First-principles data

Ta2Se [P4/nmm], +1.6% uniaxial strain along [100]
functional: r2SCAN+D3(BJ)
lowest optical phonon at the zone centre (negative if imaginary): 44.01 cm⁻¹

Zr3Cd [Pm-3m, No. 221]
functional: HISS
computed band gap: 0.00 eV

CdHgZn2S4 [Cm, No. 8]
functional: HSE06
computed smallest direct gap: 2.030 eV

Ta8Co3Si [P422, No. 89]
functional: PBEsol
energy of formation: -0.36 eV/atom